Calculated properties

Task: estimate the ωB97M-V//ωB97X-D3(BJ) result for MoCl⁻ formation through loss of neutral OH in DEA to gaseous MoCl(OH) (remark: not checked against measurements; a ground state's spin is unsure).
Answer: thermodynamic threshold (T = 0 K) 2.91 eV

Q: What does r2SCAN give for an H atom (neighbours Ga at 1.60 Å (which has 3 O), Zn at 1.80 Å (3 O); nearest O at 2.75 and 2.75 Å) at interstitial H (charge -1; as H on metal; nearest metals Ga at 1.6 Å, Zn at 1.8 Å, Ga at 2.9 Å, Ga at 3.2 Å and Zn at 3.2 Å) in Ga-Zn-O in the amorphous phase (Ga:Zn at. ratio 2:1) (remark: such values missed their lab check, which had only other elements; a learned potential made the glass; usually not the lowest form at this charge; includes a lasting rearrangement of the glass)?
A: The quadrupolar coupling C_Q(²H) is 0.064 MHz and the EFG asymmetry parameter η is 0.49.

Q: What does ωB97M-V//PBE0-D3(BJ) give for the gas-phase reaction Hf(NMe2)3(O2CH) → HfH(NMe2)3 + CO2 (remark: not checked against measurements)?
A: The one-step enthalpic barrier at 298 K is 181.7 kJ/mol, the ΔG‡ (298 K, 1 bar), one step is 182 kJ/mol, the ΔG‡ (500 K, 1 bar), one step is 182 kJ/mol and the ΔG‡ (700 K, 1 bar), one step is 182 kJ/mol.

Q: What does PBE0-D3(BJ) on r2SCAN+rVV10 geometries give for the reaction Si-C + NH3 → Si-NH2 + H-C of one molecule with one Si-C bond in amorphous SiOCN with 11% H (modelled as Si40O40N18C10H14) (at one 1.88 Å bond picked as typical, with the attacked Si bonded to 2 O, 1 N and 1 C, and the leaving C to 2 H and 2 Si at angles of 106°, 106° and 129° to the bond) (remark: not checked against measurements; the glass is a bond-switching model)?
A: The E(pre-reaction complex) − E(empty glass) − E(free molecule) is -0.01 eV.

Q: What does r2SCAN+rVV10 give for the reaction N-SiH2I* + H → N-SiHI* + H2 (hydrogen abstraction by a radical; following N-H* + SiH2I2 → N-SiH2I* + HI; the grafted Si is bonded to one NH of the surface) on β-Si3N4(0001) (NH2: 6.0/nm², NH: 6.0/nm²) (slab area 1.50 nm² per cell) (remark: not checked against measurements)?
A: The reaction energy after byproduct desorption, relative to the separated reactants is -0.78 eV, the ΔE (separated reactants → adsorbed products, before desorption) is -0.83 eV and the energy of desorption of the volatile reaction product is 0.05 eV.

Q: What does transition-state theory on rev-vdW-DF2//r2SCAN+rVV10 give for tetrakis(dimethylamido)hafnium adsorbed on a full inhibitor layer of butylphosphonic acid (bound by BuPO3H2 + OH* → PC4H10O3* + H2O; 3.4 per nm²) on non-crystalline SiO2 with 4.1 surface OH groups per square nanometer (1.45 nm² surface unit cell, gas-phase pressure of 10 Pa) (remark: not checked against measurements; one patch of a glass that a learned potential made; the slab has a lower form; with estimated vibrations)?
A: The log10 of the fractional coverage of physisorbed or chemisorbed intact molecules in equilibrium with the gas at 250 °C, not counting reactions is -10.3.

Q: What does r2SCAN+rVV10 give for Hf0.5Zr0.5O2 (polar orthorhombic, No. 29) doped with Al and Ta on 6.25% and 6.25% of the cation sites respectively ((001) thin film under -2% epitaxial strain, equal biaxial, one Hf14Zr14Al2Ta2O64 SQS supercell, single-domain, Cartesian 1 along the longest lattice vector of the polar cell, 3 along +P with fluorite as the zero of polarization) (remark: not checked against measurements)?
A: The piezoelectric modulus d33,f of a laterally clamped film along the surface normal is -2.14 pm/V.

Task: estimate the a collision-limit estimate on PBE0-D3(BJ) result for the gas-phase reaction Ga(NH2)2(NMe2) → Ga(NH2)(NMe2) + NH2 (remark: not checked against measurements).
Answer: log10 of the upper limit to the high-pressure-limit rate constant (s⁻¹) at 200 °C -21.2, log10 of the upper limit to the high-pressure-limit rate constant (s⁻¹) at 300 °C -14.3 and log10 of the upper limit to the high-pressure-limit rate constant (s⁻¹) at 400 °C -9.4

Task: estimate the r2SCAN+rVV10 result for wurtzite GaN with Mg on 4.17% of the cation sites and Ge on 4.17% of the cation sites (stress-free, one quasi-random Ga44Mg2Ge2N48 cell) (remark: this method missed its lab check).
Answer: εxx^∞ (x ⊥ c) 5.35 and out-of-plane optical dielectric constant (parallel to c) 5.51

Q: What does r2SCAN give for Ir_Pd substitutional defect in amorphous Pd80Si20 (sample mean, one value per site) (remark: a learned potential made the glass)?
A: The Bader partial charge of iridium is -0.79 e, the Bader region volume of the Ir atom is 18.4 Å^3, the magnetic moment per Ir atom is 0.0 Bohr magnetons and the shortest Ir–X distance (X = any atom) is 2.34 Å.

Task: estimate the r2SCAN-D4//ωB97X-D3(BJ) result for the gas-phase dissociative ionization e⁻ + PGMEA → CH3OCH2C(CH3)OC(O)CH3 + H⁺ + 2 e⁻ (parent molecule: 1-methoxy-2-propyl acetate).
Answer: thermodynamic threshold (T = 0 K) 17.50 eV

Q: What does r2SCAN-D4//ωB97X-D3(BJ) give for the gas-phase dissociative ionization e⁻ + BF3(thf) → BF3⁺ + THF + 2 e⁻ (thf: tetrahydrofuran) (remark: not checked against measurements)?
A: The thermodynamic threshold (T = 0 K) is 15.54 eV.